DFT results

At the DFT (r2SCAN) level, KFe2As2 (I4/mmm) shows a DOS near EF (about ±0.4 eV) of 0.634 states/eV per atom, a spin polarization P close to the Fermi level of -25.32 % and a maximum spin magnetic moment on a single atom of 1.408 μ_B.
At the DFT (PBEsol) level, trigonal ZnSiN2 (#156) shows a calculated largest spacing between adjacent energy levels near the Fermi level of 0.768 eV and a calculated gap between the highest occupied and lowest unoccupied levels of 0.768 eV.